Calculated properties

Compound; System; Method; Remark; Initial-state contribution to the O 1s binding energy shift from the average over O atoms in the defect-free film [eV]; Initial-state contribution to the O 1s binding energy shift, referenced to the same atom with no defect present [eV]
a-InGaZnO4; "O atom (bonded to 1 In, 1 Ga and 1 Zn; 3.73 Å from the defect) at interstitial H (charge +1; as a hydroxyl; nearest metals Ga at 2.4 Å, Zn at 2.5 Å, Zn at 2.7 Å, Zn at 2.8 Å and Ga at 2.9 Å)"; DFT (r2SCAN); "not checked against measurements; a learned potential made the glass; includes a lasting rearrangement of the glass; without the cell's charged background, about 0.2 eV higher per unit of positive charge; with the core hole its sign may differ"; -0.47; 0.23